Calculated properties

Within PBEsol, with HSE06's band energies, Mg2ZnO3 (P-3m1) is found to have a percentage of n-type resistivity due to acoustic-phonon scattering, rounded to the nearest 5% of 0.00 %, an electron momentum scattering time of 37 fs, a μe (best axis, full e–ph matrix elements) of 210 cm²/(V s), an abs(S) at ne = 10¹⁸ cm⁻³ (same model) of 310 uV/K, a HSE06 electron DOS effective mass of 0.33 m0 and an electron mobility perpendicular to the c axis in a tetragonal, trigonal or hexagonal crystal of 180 cm²/(V s). CdMg2S4Zn (#121) was studied in PBEsol, with HSE06's band energies, where its percentage of n-type resistivity due to acoustic-phonon scattering, rounded to the nearest 5% equals 5 %, its electron momentum scattering time equals 37 fs, its μe (best axis, full e–ph matrix elements) equals 280 cm²/(V s), its abs(S) at ne = 10¹⁸ cm⁻³ (same model) equals 260 uV/K, its HSE06 electron DOS effective mass equals 0.23 m0 and its electron mobility perpendicular to the c axis in a tetragonal, trigonal or hexagonal crystal equals 280 cm²/(V s).